An O atom (bonded to 3 Ga at 1.85 to 1.94 Å) (the higher in coupling of 2 such) in amorphous ternary oxide containing indium and gallium in a mole ratio of 1 to 5 (undefected host, quenched structure no. 5) was studied in r2SCAN with semicore states (remark: such values missed their lab check; a learned potential made the glass), where its ¹⁷O quadrupole coupling constant (C_Q) equals 6.51 MHz.
An O atom (bonded to 2 In and 1 Ga; 2.94 Å from the defect) at interstitial H (charge -1; as a hydroxyl; nearest metals Ga at 2.3 Å, Ga at 2.4 Å, In at 2.7 Å, In at 2.8 Å and In at 3.0 Å) in a-In–Ga–Zn–O with cation ratio In:Ga:Zn = 2:3:1 was studied in DFT (r2SCAN) (remark: such values missed their lab check; a learned potential made the glass; metals trap two of the electrons, and in HSE06 such forms are almost never as stable as charge +1; includes a lasting rearrangement of the glass), where its ¹⁷O quadrupole coupling constant (C_Q) equals -3.23 MHz and its η (EFG) equals 0.56.
An O atom (bonded to 2 In and 2 Zn at 1.99 to 2.20 Å) in amorphous ternary oxide containing indium and zinc in a mole ratio of 1 to 1 (undefected host, quenched structure no. 6) was studied in r2SCAN with semicore states (remark: such values missed their lab check; a learned potential made the glass), where its ¹⁷O quadrupole coupling constant (C_Q) equals 1.79 MHz.
An O atom (bonded to 2 In and 1 Ga; to 3 In and 1 Ga without the defect; 2.85 Å from the defect) at an O vacancy holding one H (charge +1; as H on metal; the missing O was bonded to 3 In and 1 Ga; nearest metals Ga at 1.8 Å, In at 2.2 Å, In at 2.3 Å, In at 2.8 Å and Ga at 3.4 Å) in amorphous ternary oxide containing indium and gallium in a mole ratio of 3 to 1 was studied in LAK on r2SCAN geometries (remark: such values missed their lab check; a learned potential made the glass), where its ¹⁷O quadrupole coupling constant (C_Q) equals 3.64 MHz.
An O atom (bonded to 1 In, 1 Ga and 1 Zn; 3.31 Å from the defect) at an O vacancy (charge 0; the missing O was bonded to 3 In; nearest metals In at 1.7 Å, In at 2.0 Å, In at 2.3 Å, Ga at 3.0 Å and Ga at 3.5 Å) in amorphous In-Ga-Zn oxide (In:Ga:Zn = 3:2:1) was studied in DFT (r2SCAN) (remark: such values missed their lab check; a learned potential made the glass; the sign means little, as η is near 1), where its ¹⁷O quadrupole coupling constant (C_Q) equals 4.28 MHz and its η (EFG) equals 0.94.
Within DFT (r2SCAN), an O atom (bonded to 2 In and 2 Zn; 2.90 Å from the defect) at interstitial H (charge -1; as H on metal; nearest metals Zn at 1.7 Å, In at 2.1 Å, In at 3.0 Å, Zn at 3.3 Å and In at 3.9 Å) in amorphous ternary oxide containing indium and zinc in a mole ratio of 2 to 1 (remark: such values missed their lab check; a learned potential made the glass; usually not the lowest form at this charge) is found to have a ¹⁷O quadrupole coupling constant (C_Q) of 1.26 MHz and a η (EFG) of 0.32.
An O atom (bonded to 2 In and 2 Zn at 1.95 to 2.39 Å) in amorphous In-Ga-Zn oxide (In:Ga:Zn = 3:1:1) (defect-free, quenched sample 8) was studied in LAK on r2SCAN geometries (remark: such values missed their lab check; a learned potential made the glass; the sign means little, as η is near 1), where its ¹⁷O quadrupole coupling constant (C_Q) equals 3.28 MHz.
An O atom (bonded to 1 Ga and 2 Zn; 2.90 Å from the defect) at an O vacancy (charge 0; the missing O was bonded to 2 Ga and 1 Zn; nearest metals Ga at 1.3 Å, Ga at 1.5 Å, Zn at 2.6 Å, Zn at 3.1 Å and Zn at 3.1 Å) in amorphous Ga-Zn oxide (Ga:Zn = 1:5) was studied in LAK on r2SCAN geometries (remark: such values missed their lab check; a learned potential made the glass), where its ¹⁷O quadrupole coupling constant (C_Q) equals 3.66 MHz.